isolated Al adatom at the A-type step (square microfacet) of Rh(111); transition-state theory on RPBE with PBEsol's prefactor (remark: the same calculation in r2SCAN+rVV10 missed its lab check on barriers); rate per path of hopping on the terrace (25 °C): 3.3e+09 s⁻¹; rate per path of hopping on the terrace (100 °C): 1.4e+10 s⁻¹; rate per path of hopping on the terrace (250 °C): 6.9e+10 s⁻¹; rate per path of hopping on the terrace (400 °C): 1.7e+11 s⁻¹
stepped Al(100) surface with a single Mn adatom at a close-packed step; transition-state theory on r2SCAN+rVV10 (remark: this method missed its lab check on barriers; the adatom is metastable, as it's lower once it enters or rearranges the surface); rate per path of hopping on the terrace (25 °C): 12 s⁻¹; rate per path of hopping on the terrace (100 °C): 2600 s⁻¹; rate per path of hopping on the terrace (250 °C): 1.2e+06 s⁻¹; rate per path of hopping on the terrace (400 °C): 3.4e+07 s⁻¹
isolated Pt adatom at the A-type step (square microfacet) of Ti(0001); transition-state theory on PBEsol (remark: the same calculation in r2SCAN+rVV10 missed its lab check on barriers; a lower route may have been missed; the program warned about an electronic state); rate per path of hopping on the terrace (25 °C): 1.6e+07 s⁻¹; rate per path of hopping on the terrace (100 °C): 1.7e+08 s⁻¹; rate per path of hopping on the terrace (250 °C): 2.5e+09 s⁻¹; rate per path of hopping on the terrace (400 °C): 1.1e+10 s⁻¹